First-principles data

[HISS] an O vacancy with added H near the interface of amorphous Al2O3 on β-Ga2O3(-201), 1.1 Å into the β-Ga2O3 from interface 1 (remark: one site in one model; the passivant doesn't stay bonded at the defect; its depth differs with its charge; the same calculation in HSE06 missed its lab check): transition level above valence band of β-Ga2O3 (+3/+1) = 2.98 eV